First-principles data

1. ClCsK2O (space group P4/mbm): r2SCAN meta-GGA average volume per atom 29.9 Å³ per atom
2. AgCo2Cu6Ni6 (space group Fmm2): EAM (force field) average volume per atom 11.8 Å³ per atom